Compound  Space group  Functional  Result
Ti2NbRu  P4/mmm  r2SCAN  plasma frequency 5.00 eV; Fermi-surface rms average of v$_{F}$ 4.32 ×10⁵ m/s; bulk resistivity × electron mean free path 9.08 ×10⁻¹⁶ Ω m²; minimum plasma energy ħω_p 3.44 eV; largest principal plasma frequency 5.62 eV; product of bulk resistivity and mean free path (ρ$_{0λ}$) along the optimal axis 7.04 ×10⁻¹⁶ Ω m²
Bi2Fe2O7  Fd-3m  r2SCAN+U  plasma frequency 1.82 eV; Fermi-surface rms average of v$_{F}$ 2.25 ×10⁵ m/s; bulk resistivity × electron mean free path 40.5 ×10⁻¹⁶ Ω m²; current spin polarization 100 %
Mn6ZnGe6  P6/mmm  r2SCAN  plasma frequency 4.05 eV; Fermi-surface rms average of v$_{F}$ 5.44 ×10⁵ m/s; bulk resistivity × electron mean free path 18.5 ×10⁻¹⁶ Ω m²; minimum plasma energy ħω_p 3.36 eV; largest principal plasma frequency 5.16 eV; product of bulk resistivity and mean free path (ρ$_{0λ}$) along the optimal axis 13.3 ×10⁻¹⁶ Ω m²
Y-Ag-In compound Y$_{4}$Ag$_{2}$In$_{5}$  P2/m, no. 10  r2SCAN  plasma frequency 3.89 eV; Fermi-surface rms average of v$_{F}$ 4.66 ×10⁵ m/s; bulk resistivity × electron mean free path 16.2 ×10⁻¹⁶ Ω m²; minimum plasma energy ħω_p 3.13 eV; largest principal plasma frequency 4.69 eV; product of bulk resistivity and mean free path (ρ$_{0λ}$) along the optimal axis 11.9 ×10⁻¹⁶ Ω m²
europium tin oxide (Eu$_{2}$Sn$_{3}$O$_{8}$)  C2/m, no. 12  r2SCAN  plasma frequency 0.75 eV; Fermi-surface rms average of v$_{F}$ 0.76 ×10⁵ m/s; bulk resistivity × electron mean free path 119 ×10⁻¹⁶ Ω m²; minimum plasma energy ħω_p 0.58 eV; largest principal plasma frequency 0.91 eV; product of bulk resistivity and mean free path (ρ$_{0λ}$) along the optimal axis 82.6 ×10⁻¹⁶ Ω m²
Mg4Ir7As6  Im-3m  r2SCAN  plasma frequency 2.63 eV; Fermi-surface rms average of v$_{F}$ 3.44 ×10⁵ m/s; bulk resistivity × electron mean free path 27.3 ×10⁻¹⁶ Ω m²
Ni6AlGe  P4/mmm  r2SCAN  plasma frequency 2.91 eV; Fermi-surface rms average of v$_{F}$ 2.22 ×10⁵ m/s; bulk resistivity × electron mean free path 15.4 ×10⁻¹⁶ Ω m²; minimum plasma energy ħω_p 2.87 eV; largest principal plasma frequency 2.93 eV; product of bulk resistivity and mean free path (ρ$_{0λ}$) along the optimal axis 15.3 ×10⁻¹⁶ Ω m²
Zr3NiIrPdAl3  P-6  r2SCAN  plasma frequency 2.97 eV; Fermi-surface rms average of v$_{F}$ 4.20 ×10⁵ m/s; bulk resistivity × electron mean free path 26.4 ×10⁻¹⁶ Ω m²; minimum plasma energy ħω_p 1.02 eV; largest principal plasma frequency 4.94 eV; product of bulk resistivity and mean free path (ρ$_{0λ}$) along the optimal axis 10.0 ×10⁻¹⁶ Ω m²
V$_{5}$P$_{3}$N  P6$_{3}$/mcm, no. 193  r2SCAN  plasma frequency 2.42 eV; Fermi-surface rms average of v$_{F}$ 2.08 ×10⁵ m/s; bulk resistivity × electron mean free path 18.9 ×10⁻¹⁶ Ω m²; minimum plasma energy ħω_p 2.05 eV; largest principal plasma frequency 3.04 eV; product of bulk resistivity and mean free path (ρ$_{0λ}$) along the optimal axis 12.6 ×10⁻¹⁶ Ω m²
Sc5Ni2As  I4/mcm  r2SCAN  plasma frequency 1.67 eV; Fermi-surface rms average of v$_{F}$ 2.07 ×10⁵ m/s; bulk resistivity × electron mean free path 40.8 ×10⁻¹⁶ Ω m²; minimum plasma energy ħω_p 1.53 eV; largest principal plasma frequency 1.92 eV; product of bulk resistivity and mean free path (ρ$_{0λ}$) along the optimal axis 31.8 ×10⁻¹⁶ Ω m²
Eu-Pb-Bi compound EuPb$_{2}$Bi  P4/mmm, no. 123  r2SCAN+rVV10  plasma frequency 5.39 eV; Fermi-surface rms average of v$_{F}$ 7.32 ×10⁵ m/s; bulk resistivity × electron mean free path 13.6 ×10⁻¹⁶ Ω m²; minimum plasma energy ħω_p 4.80 eV; largest principal plasma frequency 6.41 eV; product of bulk resistivity and mean free path (ρ$_{0λ}$) along the optimal axis 10.3 ×10⁻¹⁶ Ω m²
Ba-Mg-Cu-Zn compound Ba$_{2}$Mg$_{6}$CuZn  Fm$\bar{3}$m, no. 225  r2SCAN  plasma frequency 3.22 eV; Fermi-surface rms average of v$_{F}$ 5.94 ×10⁵ m/s; bulk resistivity × electron mean free path 29.3 ×10⁻¹⁶ Ω m²; current spin polarization 10 %
Ba-Mg-Ag-Au compound Ba$_{2}$MgAgAu  P4/nmm, no. 129  r2SCAN  plasma frequency 3.12 eV; Fermi-surface rms average of v$_{F}$ 4.31 ×10⁵ m/s; bulk resistivity × electron mean free path 24.8 ×10⁻¹⁶ Ω m²; minimum plasma energy ħω_p 1.48 eV; largest principal plasma frequency 3.67 eV; product of bulk resistivity and mean free path (ρ$_{0λ}$) along the optimal axis 18.2 ×10⁻¹⁶ Ω m²
La-Y-Ag compound LaYAg$_{3}$  Cmcm, no. 63  r2SCAN  plasma frequency 3.51 eV; Fermi-surface rms average of v$_{F}$ 3.68 ×10⁵ m/s; bulk resistivity × electron mean free path 15.7 ×10⁻¹⁶ Ω m²; minimum plasma energy ħω_p 3.01 eV; largest principal plasma frequency 4.12 eV; product of bulk resistivity and mean free path (ρ$_{0λ}$) along the optimal axis 11.7 ×10⁻¹⁶ Ω m²
La-Pt-In compound LaPt$_{2}$In$_{2}$  P2$_{1}$/m, no. 11  r2SCAN  plasma frequency 3.15 eV; Fermi-surface rms average of v$_{F}$ 4.72 ×10⁵ m/s; bulk resistivity × electron mean free path 25.2 ×10⁻¹⁶ Ω m²; minimum plasma energy ħω_p 1.58 eV; largest principal plasma frequency 4.71 eV; product of bulk resistivity and mean free path (ρ$_{0λ}$) along the optimal axis 11.9 ×10⁻¹⁶ Ω m²
Mg-Cu-Zn compound MgCu$_{4}$Zn$_{2}$  I4/mmm, no. 139  r2SCAN  plasma frequency 6.93 eV; Fermi-surface rms average of v$_{F}$ 9.03 ×10⁵ m/s; bulk resistivity × electron mean free path 9.85 ×10⁻¹⁶ Ω m²; minimum plasma energy ħω_p 6.83 eV; largest principal plasma frequency 6.98 eV; product of bulk resistivity and mean free path (ρ$_{0λ}$) along the optimal axis 9.52 ×10⁻¹⁶ Ω m²
Ba-Mg-Au-Ga compound BaMg$_{2}$Au$_{2}$Ga$_{2}$  R$\bar{3}$m, no. 166  r2SCAN  plasma frequency 4.69 eV; Fermi-surface rms average of v$_{F}$ 5.80 ×10⁵ m/s; bulk resistivity × electron mean free path 14.9 ×10⁻¹⁶ Ω m²; minimum plasma energy ħω_p 2.31 eV; largest principal plasma frequency 5.51 eV; product of bulk resistivity and mean free path (ρ$_{0λ}$) along the optimal axis 11.3 ×10⁻¹⁶ Ω m²
Sr$_{2}$GeSi  Amm2, no. 38  r2SCAN  plasma frequency 2.30 eV; Fermi-surface rms average of v$_{F}$ 4.64 ×10⁵ m/s; bulk resistivity × electron mean free path 45.4 ×10⁻¹⁶ Ω m²; minimum plasma energy ħω_p 1.42 eV; largest principal plasma frequency 3.00 eV; product of bulk resistivity and mean free path (ρ$_{0λ}$) along the optimal axis 28.8 ×10⁻¹⁶ Ω m²
lanthanum palladium gold germanide (La$_{2}$PdAuGe$_{2}$)  P$\bar{6}$m2, no. 187  r2SCAN  plasma frequency 3.08 eV; Fermi-surface rms average of v$_{F}$ 5.15 ×10⁵ m/s; bulk resistivity × electron mean free path 28.4 ×10⁻¹⁶ Ω m²; minimum plasma energy ħω_p 0.84 eV; largest principal plasma frequency 3.72 eV; product of bulk resistivity and mean free path (ρ$_{0λ}$) along the optimal axis 19.5 ×10⁻¹⁶ Ω m²
AuNb2Te4  P3m1  r2SCAN+rVV10  plasma frequency 2.35 eV; Fermi-surface rms average of v$_{F}$ 3.29 ×10⁵ m/s; bulk resistivity × electron mean free path 30.0 ×10⁻¹⁶ Ω m²; minimum plasma energy ħω_p 1.99 eV; largest principal plasma frequency 2.51 eV; product of bulk resistivity and mean free path (ρ$_{0λ}$) along the optimal axis 24.5 ×10⁻¹⁶ Ω m²
Pd-Cu-Au compound PdCu$_{4}$Au  F$\bar{4}$3m, no. 216  r2SCAN  plasma frequency 6.61 eV; Fermi-surface rms average of v$_{F}$ 6.43 ×10⁵ m/s; bulk resistivity × electron mean free path 8.66 ×10⁻¹⁶ Ω m²
Ca-Mg-Au compound CaMg$_{3}$Au$_{2}$  Pmc2$_{1}$, no. 26  r2SCAN  plasma frequency 5.16 eV; Fermi-surface rms average of v$_{F}$ 7.35 ×10⁵ m/s; bulk resistivity × electron mean free path 14.5 ×10⁻¹⁶ Ω m²; minimum plasma energy ħω_p 4.84 eV; largest principal plasma frequency 5.34 eV; product of bulk resistivity and mean free path (ρ$_{0λ}$) along the optimal axis 13.4 ×10⁻¹⁶ Ω m²
Y-Pd-Ga compound YPd$_{4}$Ga$_{6}$  P$\bar{6}$m2, no. 187  r2SCAN  plasma frequency 5.12 eV; Fermi-surface rms average of v$_{F}$ 6.84 ×10⁵ m/s; bulk resistivity × electron mean free path 14.2 ×10⁻¹⁶ Ω m²; minimum plasma energy ħω_p 4.44 eV; largest principal plasma frequency 6.25 eV; product of bulk resistivity and mean free path (ρ$_{0λ}$) along the optimal axis 9.84 ×10⁻¹⁶ Ω m²
Ta-V compound TaV$_{5}$  P6$_{3}$/mmc, no. 194  r2SCAN  plasma frequency 2.42 eV; Fermi-surface rms average of v$_{F}$ 1.65 ×10⁵ m/s; bulk resistivity × electron mean free path 15.4 ×10⁻¹⁶ Ω m²; minimum plasma energy ħω_p 2.27 eV; largest principal plasma frequency 2.50 eV; product of bulk resistivity and mean free path (ρ$_{0λ}$) along the optimal axis 14.5 ×10⁻¹⁶ Ω m²
Sr-Au-Ga-Al compound SrAuGa$_{2}$Al  Imm2, no. 44  r2SCAN  plasma frequency 5.66 eV; Fermi-surface rms average of v$_{F}$ 9.06 ×10⁵ m/s; bulk resistivity × electron mean free path 14.0 ×10⁻¹⁶ Ω m²; minimum plasma energy ħω_p 5.32 eV; largest principal plasma frequency 5.88 eV; product of bulk resistivity and mean free path (ρ$_{0λ}$) along the optimal axis 12.7 ×10⁻¹⁶ Ω m²
Y-Pd-Ag compound Y$_{2}$PdAg  Fm$\bar{3}$m, no. 225  r2SCAN  plasma frequency 5.51 eV; Fermi-surface rms average of v$_{F}$ 5.96 ×10⁵ m/s; bulk resistivity × electron mean free path 10.2 ×10⁻¹⁶ Ω m²
titanium copper phosphide (TiCu$_{2}$P)  I4$_{1}$/amd, no. 141  r2SCAN  plasma frequency 3.12 eV; Fermi-surface rms average of v$_{F}$ 3.06 ×10⁵ m/s; bulk resistivity × electron mean free path 17.6 ×10⁻¹⁶ Ω m²; minimum plasma energy ħω_p 2.71 eV; largest principal plasma frequency 3.31 eV; product of bulk resistivity and mean free path (ρ$_{0λ}$) along the optimal axis 15.5 ×10⁻¹⁶ Ω m²
Cd-Bi compound CdBi$_{2}$  C2/m, no. 12  r2SCAN+rVV10  plasma frequency 5.72 eV; Fermi-surface rms average of v$_{F}$ 8.95 ×10⁵ m/s; bulk resistivity × electron mean free path 14.5 ×10⁻¹⁶ Ω m²; minimum plasma energy ħω_p 4.74 eV; largest principal plasma frequency 6.90 eV; product of bulk resistivity and mean free path (ρ$_{0λ}$) along the optimal axis 10.9 ×10⁻¹⁶ Ω m²
lanthanum nickel gold silicide (La$_{2}$Ni$_{4}$AuSi$_{3}$)  P$\bar{4}$m2, no. 115  r2SCAN  plasma frequency 4.06 eV; Fermi-surface rms average of v$_{F}$ 3.80 ×10⁵ m/s; bulk resistivity × electron mean free path 12.4 ×10⁻¹⁶ Ω m²; minimum plasma energy ħω_p 2.56 eV; largest principal plasma frequency 4.64 eV; product of bulk resistivity and mean free path (ρ$_{0λ}$) along the optimal axis 9.72 ×10⁻¹⁶ Ω m²
Ni-V-Sn compound Ni$_{2}$VSn  C2/m, no. 12  r2SCAN  plasma frequency 2.07 eV; Fermi-surface rms average of v$_{F}$ 1.97 ×10⁵ m/s; bulk resistivity × electron mean free path 24.3 ×10⁻¹⁶ Ω m²; minimum plasma energy ħω_p 1.41 eV; largest principal plasma frequency 2.54 eV; product of bulk resistivity and mean free path (ρ$_{0λ}$) along the optimal axis 16.6 ×10⁻¹⁶ Ω m²
yttrium platinum telluride (Y$_{6}$PtTe$_{2}$)  P$\bar{6}$2m, no. 189  r2SCAN+rVV10  plasma frequency 2.21 eV; Fermi-surface rms average of v$_{F}$ 2.55 ×10⁵ m/s; bulk resistivity × electron mean free path 29.5 ×10⁻¹⁶ Ω m²; minimum plasma energy ħω_p 1.38 eV; largest principal plasma frequency 3.30 eV; product of bulk resistivity and mean free path (ρ$_{0λ}$) along the optimal axis 14.8 ×10⁻¹⁶ Ω m²
scandium palladium carbide (Sc$_{3}$PdC$_{4}$)  Immm, no. 71  r2SCAN  plasma frequency 2.87 eV; Fermi-surface rms average of v$_{F}$ 3.86 ×10⁵ m/s; bulk resistivity × electron mean free path 24.9 ×10⁻¹⁶ Ω m²; minimum plasma energy ħω_p 1.84 eV; largest principal plasma frequency 3.43 eV; product of bulk resistivity and mean free path (ρ$_{0λ}$) along the optimal axis 20.2 ×10⁻¹⁶ Ω m²